We ran DFT-PBEsol on a film, in (100) orientation, of Ni₃Rh (approximately 8 Å in thickness, {0001}-oriented in the parent hexagonal frame, palladium in place of the outermost nickel) and found that its vacuum work function is 5.35 eV.
We ran DFT (LDA) on Al₅Cu₂Ni₂Co(110) (P4mm, no. 99) (thickness t = 8.2 Å) and found that its density of states within about 0.2 eV of the Fermi energy is 0.460 states/eV per atom and its largest local spin magnetic moment μ_spin is 0.009 Bohr magnetons.